Calculated properties

With PBE0-D3(BJ), we obtain for gaseous AlMeCl2(CO) a shortest Al-C distance (centre to ligand) of 1.933 Å, a longest Al-C distance (centre to ligand) of 2.211 Å, a Al-Cl distance (centre to ligand) of 2.117 Å, an intrinsic atomic orbital charge on the central Al of 0.96 e and a Bader charge on the central Al of 2.38 e.
With DD-r2SCAN, we obtain for a selenium-on-oxygen substitution in ZnGaInO₄ [P2/m, No. 10] (with its cations ordered, on the O site with 1 Ga + 3 In neighbours at a mean 2.15 Å, net spin 1 μB at charge +1 and 0 μB at charge 0, in a metastable form at charge +1) (remark: one charge is never the lowest (negative U); such values missed their lab check) an emission width at 0 K (electron capture at charge +1) of 0.48 eV and an emission width at 0 K (hole capture at charge 0) of 0.37 eV.
Calculations on the aqueous equilibrium [TiCl(H2O)5]³⁺ + Cl⁻ ⇌ [TiCl2(H2O)4]²⁺ + H2O with ωB97M-V/SMD//B3LYP-D4 with no outer waters (remark: this method missed its lab check; the method's mean absolute error on like measurements is 8.1 log units) yield a log10 of the binding constant at 25 °C of 17.0 and a standard Gibbs energy of reaction at 25 °C of -97.0 kJ/mol.
Calculations on the reaction SiH2F* → SiHF* + H* on Si-terminated tetragonal WSi2(112) with RPBE//rev-vdW-DF2 (remark: not checked against measurements; the surface itself rearranges) yield a reaction energy (each species adsorbed separately) of -0.23 eV.
With B2GP-PLYP-D3(BJ)//ωB97X-D3(BJ), we obtain for the gas-phase DI channel e⁻ + WBr₃ → 2e⁻ + WBr₂⁺ + Br (remark: not checked against measurements) a thermochemical threshold energy at 0 K of 11.67 eV.
With RPBE on PBEsol geometries, we obtain for Rh on Ta's site at the 1/2⟨111⟩ screw dislocation in Ta [Im-3m] (Burgers vector 1/2⟨111⟩, line along ⟨111⟩, one defect per 8.5 Å of line) (remark: the same calculation in r2SCAN missed its lab check; only the best place tried, as it's hardly bound or is repelled) a binding energy to the dislocation (positive if they attract) of -0.03 eV.
With scalar-relativistic r2SCAN, we obtain for an isolated pair of neutral Be and Lu atoms (lowest electronic state found, positive if the Lu end is positive) a dipole moment (0.45 Å apart) of 0.85 D, a dipole moment (0.5 Å apart) of 1.10 D, a dipole moment (0.6 Å apart) of 1.71 D, a dipole moment (0.7 Å apart) of 2.36 D, a dipole moment (0.8 Å apart) of 2.90 D and a dipole moment (0.9 Å apart) of 3.30 D.
Calculations on a pair of neutral Sc and Hf atoms in vacuum (lowest electronic state found, head-on collision, by centre-of-mass energy) with scalar-relativistic PBE0 (remark: not checked against measurements) yield a distance of closest approach (at 300 eV) of 0.836 Å, a distance of closest approach (at 1000 eV) of 0.610 Å and a distance of closest approach (at 3000 eV) of 0.4359 Å.
Calculations on monoclinic P21/c ZrO₂ with 6.25% cation-site Cr doping and 1.56% of O sites vacant for charge compensation (stress-free, one quasi-random Zr30Cr2O63 cell) with r2SCAN+rVV10 (remark: not checked against measurements) yield an energy relative to the polar Pca21 phase of -31.6 meV per formula unit.
With rev-vdW-DF2, we obtain for Al(EtCp)(CH3) adsorbed on Al/Co-terminated CoAl(110) (remark: this method missed its lab check) a formation energy (against Al(s), CH4(g) and H2(g)) of 4.64 eV.
Calculations on gaseous Mo(CO)2(N2) (name: dicarbonyl(dinitrogen)molybdenum) with ωB97M-V//ωB97X-D3(BJ) yield a ground-state spin multiplicity of 1.
Calculations on an O atom (bonded to 2 In and 1 Zn; to 3 In and 1 Zn without the defect; 3.32 Å from the defect) at an O vacancy (charge +2; the missing O was bonded to 3 In; nearest metals In at 2.2 Å, In at 2.9 Å, In at 3.0 Å, Zn at 3.1 Å and Ga at 3.6 Å) in a-InGaZnO (In:Ga:Zn = 2:1:2) with r2SCAN (remark: such values missed their lab check; a learned potential made the glass) yield a quadrupole coupling C_Q of ¹⁷O of -4.17 MHz and a field-gradient asymmetry η of 0.84.